Task: estimate the HSE06 hybrid DFT result for the neutral Ag vacancy (next to 6 Ca and 3 Sr) in SrCa4Ag2 (P2_1/m) (supercell size: 28 atoms).
Answer: electronic density of states near the Fermi level (within about 0.4 eV) 0.718 states/eV per atom

Q: What does WC give for the neutral W vacancy (site 3 of 3) in W7Mo5 (Cmmm) (supercell size: 24 atoms)?
A: The electronic density of states near the Fermi level (within about 0.4 eV) is 0.602 states/eV per atom.